Simulation summary

Within r2SCAN+rVV10 on r2SCAN geometries, cleavage on the (111) plane of NiAl (Pm-3m) (with a stepped cut in a cell of 4.05 × 7.01 Å) (remark: not checked against measurements) is found to have a relaxed work of separation (both faces together, for the lowest structure found in r2SCAN) of 4.77 J/m².
Within DFT-PBEsol, (0001) cleavage with S replacing Co atoms at the fracture plane in Co (P63/mmc, No. 194) (4.78 S atoms/nm² (1 per 4 primitive surface cells), charge-neutral supercell, cleaved between atomic layers 1.98 Å apart) (remark: not checked against measurements) is found to have a relaxed work of separation (both faces together) of 3.87 J/m².
Within PBEsol on rescaled r2SCAN geometries, cleavage on the (110) plane of RuAl (Pm-3m) (cut between atomic planes 2.11 Å apart, with Ru and Al outermost on both sides) (remark: not checked against measurements; may be of another magnetic state) is found to have a relaxed work of separation (both faces together, in the 1×1 cell) of 5.06 J/m², a rigid work of separation (both faces together, unrelaxed) of 5.06 J/m² and a peak traction (in rigid separation, estimated at r2SCAN's peak opening) of 34.9 GPa.
Within r2SCAN+rVV10 on r2SCAN geometries, cleavage along a (111) plane decorated with H interstitials in Al (Fm-3m, No. 225) (7.26 H atoms/nm² (1 per 2 primitive surface cells), charge-neutral supercell, cleaved between atomic layers 2.30 Å apart) (remark: not checked against measurements) is found to have a relaxed work of separation (both faces together) of 1.487 J/m².
Within DFT-r2SCAN, cleavage through a sheet of La on Cu sites in the (111) plane of Cu (Fm-3m) (4.52 La per nm² or 1 per 4 primitive cells of the plane, neutral cell, cut between atomic planes 2.06 Å apart) (remark: not checked against measurements; the guests by themselves already part the crystal) is found to have a relaxed work of separation (both faces together) of 1.541 J/m².
Within PBEsol on rescaled r2SCAN geometries, brittle cleavage parallel to the (101) crystallographic plane of Mo1 Si2 (I4/mmm, No. 139) (C11b-type, Si/Si cleavage, interplanar distance 0.98 Å at the cut) (remark: not checked against measurements) is found to have a relaxed work of separation (both faces together, in the 1×1 cell) of 5.01 J/m², a rigid work of separation (both faces together, unrelaxed) of 5.31 J/m² and a peak traction (in rigid separation, estimated at r2SCAN's peak opening) of 39.3 GPa.
Brittle cleavage parallel to the (110) crystallographic plane of Pt (Fm-3m, No. 225) (cut across the 1.39 Å interlayer gap) was studied in r2SCAN+rVV10 on r2SCAN geometries (remark: not checked against measurements), where its relaxed work of separation (both faces together, in the 1×1 cell) equals 5.01 J/m², its rigid work of separation (both faces together, unrelaxed) equals 5.35 J/m² and its peak traction (in rigid separation, estimated at r2SCAN's peak opening) equals 30.2 GPa.
Within HSE06 on r2SCAN geometries, brittle cleavage parallel to the (100) crystallographic plane of C (Fd-3m, No. 227) (cut across the 0.89 Å interlayer gap) (remark: not checked against measurements; may be of another magnetic state) is found to have a relaxed work of separation (both faces together, in the 1×1 cell) of 19.24 J/m².